First-principles data

Sc2Cu2Bi [P4/mbm], (101) surface, 10.0 Å film
functional: r2SCAN
DOS within ~0.2 eV of EF: 0.571 states/eV per atom

monoclinic bismuth tantalate [#8], (010) facet, thickness t = 5.9 Å
functional: PBEsol
ionization energy: 5.6 eV